DFT results

formula	space group	case	functional	remark	A_iso(⁵⁵Mn) [MHz]	uniaxial hyperfine parameter b of manganese-55 (defined by A∥ = a + 2b) [MHz]
wurtzite GaN	P6₃mc, #186	complex formed by a manganese-on-gallium substitution and an indium-on-gallium substitution, charge +1, spin 3/2, about C1 symmetry, nucleus: Mn with 4 N at 1.86 to 1.93 Å, part of the defect and with the most spin	r²SCAN on HSE06 geometries	transition-metal guests' couplings missed their lab check; the orbital term is left out, and may be large	-64.8	-22.9